Calculated properties

formula & space group & functional & bulk modulus K [GPa] \\
\hline
InPd$_2$Pt & P4/mmm, #123 & PET-OMAD-S (machine-learned potential) & 166 \\
InY$_2$Mg & Fm$\bar{3}$m, #225 & PET-OMAD-S (machine-learned potential) & 50 \\
V$_3$Zr$_3$N$_4$ & R32, #155 & PET-OMAD-S (machine-learned potential) & 226 \\
HgAg$_2$SiS$_3$Se & Cm, #8 & SOGGA & 51 \\
ZnTiSc$_2$ & P4/mmm, #123 & HSE06 & 79 \\
KBC & P$\bar{6}$m2, #187 & PBEsol+D3(BJ) & 132 \\
SnGe9Si2 & P3m1 & PBEsol & 67 \\
Ga$_3$AgP$_2$Se$_2$ & P$\bar{4}$m2, #115 & PET-OMAD-S (machine-learned potential) & 67 \\